[hybrid DFT (HSE06)] 4H-SiC, magnesium–fluorine defect pair (Mg_Si–F_i), 4H polytype, charge 0, spin 1/2, on the quasi-cubic site of Si, about Cs symmetry, nucleus: Si with 4 C at 1.86 to 1.93 Å and 1 Mg at 2.64 Å, 1.86 Å from the atom with the most spin (remark: the isotropic part lacks core polarization): isotropic ²⁹Si hyperfine coupling a = 28.4 MHz, axial ²⁹Si hyperfine coupling b (A∥ = a + 2b) = -1.24 MHz
[r²SCAN on HSE06 geometries] c-Si, germanium–selenium defect pair (Ge_Si–Se_Si), charge +1, spin 1/2, about C3v symmetry, nucleus: Si with 4 Si at 2.35 to 2.36 Å, 7.93 Å from the atom with the most spin, mean of 3 alike (remark: probably depends on the cell's size; the isotropic part lacks core polarization): isotropic ²⁹Si hyperfine coupling a = -9.96 MHz, axial ²⁹Si hyperfine coupling b (A∥ = a + 2b) = -0.57 MHz